Simulation summary

Formula, Space group, Functional, ε′(633 nm), Imaginary part of the relative permittivity at 633 nm
GaSc2Te, Cmcm, r2SCAN, 1.8, 11
pyrochlore Rh2Bi2O7, -, r2SCAN, 3.8, 1.8
Ru4YB4, I4_1/acd, r2SCAN, 5.9, 29
SrIn2Al2, I4/mmm, r2SCAN, 0.57, 30
palladium silicide, P-62m, r2SCAN, 5.7, 20
Sn3NiLa2, Cm, r2SCAN, -0.37, 21
AgCu2Pd, Fm-3m, r2SCAN, -8.4, 14
In8PtCa2, P4/mmm, r2SCAN, -21, 23
Au2Nb4CN, P-3m1, r2SCAN, 4.1, 24
La3Pd3Pt, Imm2, r2SCAN, 5.3, 17
Mg4YBa3, P4/mmm, r2SCAN, -1.6, 11
molybdenum phosphide, P-6m2, r2SCAN, 15, 18
Y6Sb3TeSe2, C2/m, r²SCAN+rVV10, 6.1, 4.4
Zn2Ni3B, C2/m, r2SCAN, -5.8, 15
Mg4Pd2InAl, P-6m2, r2SCAN, -7.5, 22
BaGa2Sn2, I4/mmm, r2SCAN, 2.5, 28
Sn2Pt2Ca, P4/nmm, r2SCAN, -10, 13
Rh2TaCa, P4/mmm, r2SCAN, 6.2, 13
Al5Pd3Ba, Cmcm, r2SCAN, -8.7, 10
V4W3Ru2, P-3m1, r2SCAN, 6.4, 34
IrCo3, Pm-3m, r2SCAN, -7.3, 28
Ga2RhTi, Cmcm, r2SCAN, 0.56, 20
ZnNi3Y3, Cmcm, r2SCAN, -1.7, 18
ZnPd3Sc2, P-3m1, r2SCAN, -4.6, 5.5